Computed values

Hf₃Si₂ (P4/mbm), Al_Si defect, 1 in 12 by DFT (PBEsol) => density of states within about 0.4 eV of the Fermi energy 0.662 states/eV per atom